DFT results

Crystal, Symmetry, Method, Formation energy [eV per atom], observed
BaI2 (barium iodide), Fd-3m, DFT (r2SCAN), -2.02, BaI2 (Pnma): formation enthalpy -610 kJ/mol (293 K)
TiO(SO4) (titanyl sulfate), Pnma, hybrid DFT (HSE06), -2.15, TiO(SO4) (phase not stated): formation enthalpy -1637 kJ/mol (298 K)